compound & system & theory & remark & transition-state energy relative to the separated reactants [eV] & activation barrier from the adsorbed state [eV] \\
\hline
amorphous SiO2 surface bearing 4.1 OH groups per nm² & reaction O-H* + Hf(NMe2)4 → O-Hf(NMe2)3* + HNMe2 (Hf(NMe2)4 = tetrakis(dimethylamido)hafnium) at a full inhibitor layer of 1,3-dimethylimidazol-2-ylidene (bound by IMe + H* → C5H9N2*; 0.7 per nm²), 1.45 nm² cell & HSE06-D3(BJ)//r2SCAN+rVV10 & not checked against measurements; from a constrained structure, not a true saddle; one patch of a glass that a learned potential made; the slab has a lower form & -0.66 & 0.66 \\